First-principles data

## C14H22Cu3O16S2 (P-1)
r2SCAN+rVV10 results
incompressibility: 20 GPa

## Hf2Nb3Si4 (hafnium niobium silicide) (P21/c)
r2SCAN meta-GGA results
incompressibility: 184 GPa

## Cs2NaMnF6 (cesium sodium manganese fluoride) (I4/mmm)
r2SCAN+U results
incompressibility: 41 GPa

## Pd5Sb (palladium antimonide) (Cmmm)
r2SCAN meta-GGA results
incompressibility: 170 GPa